Calculated properties

r2SCAN+rVV10 predicts that initially clean In0.5Ga0.5As(110) after adsorption of 2.7 Cl atoms per nm² (1.46 nm² cell) (remark: a rebuilt layer, which a real surface needn't reach; from a provisional projection; the alloy is an ordered stand-in) has a mean ICOHP of the intact back bonds to As before the modification (surface In bonded to 1 Cl of the added atoms) of -4.23 eV and a mean ICOHP of the intact back bonds to As after the modification (surface In bonded to 1 Cl of the added atoms) of -4.60 eV.

r2SCAN+rVV10 predicts that initially clean GaAs(110) after adsorption of 3.0 H atoms per nm² (1.35 nm² cell) (remark: from a provisional projection) has a mean ICOHP of the intact back bonds to As before the modification (surface Ga bonded to 1 H of the added atoms) of -5.45 eV and a mean ICOHP of the intact back bonds to As after the modification (surface Ga bonded to 1 H of the added atoms) of -4.74 eV.